With r2SCAN, we obtain for an O atom (bonded to 2 In, 1 Ga and 1 Zn at 1.86 to 2.42 Å) in melt-quenched amorphous InGaZnO4 (quench rate 270 K/ps) (defect-free, melt-quenched sample 7) (remark: such values missed their lab check; a learned potential made the glass) a ¹⁷O quadrupole coupling C_Q (eQV_zz/h) of 3.50 MHz and an electric field gradient asymmetry parameter of 0.38.